Calculated properties

PdScGe (P-62m) was studied in PBEsol, where its average DOS within approximately ±0.2 eV of the Fermi level equals 0.569 states/eV per atom. Within PBEsol, GaCoCuSc (F-43m) (on the lattice of ScIrCoGa) is found to have an average DOS within approximately ±0.2 eV of the Fermi level of 0.752 states/eV per atom, a ⟨v<sub>F</sub>⟩ of 3.735 10⁵ m/s, a highest spin moment of any atom of 0.089 Bohr magnetons, a ħω_p (directional average) of 4.610 eV, a ρ × λ (directional average) of 9.175 10⁻¹⁶ Ω m² and a spin polarisation of the electronic states near the Fermi level of -5.77 %.